Simulation summary

Mo₃HfSe₂Te₆ (P3m1); HSE06 (remark: doubtful: it includes the strain energy of another functional's geometry); enthalpy of formation -0.53 eV atom⁻¹
CaAgI5Br (P1); PBEsol; enthalpy of formation -0.86 eV atom⁻¹
Zn₃Hg₂S₃Se₂ (R3m); vdW-DF3-opt2; enthalpy of formation -0.50 eV atom⁻¹
V₂RbCsAs₄ (F4̄3m); LDA (remark: doubtful: it includes the strain energy of another functional's geometry); enthalpy of formation -0.17 eV atom⁻¹